Simulation summary

r2SCAN run on La12Ru2Pt5 (space group C2/m) finished: enthalpy of formation = -0.76 eV per atom
r2SCAN+rVV10 run on C11H16N4O2S (space group P-1) finished: electron effective mass m* = 21.00 mₑ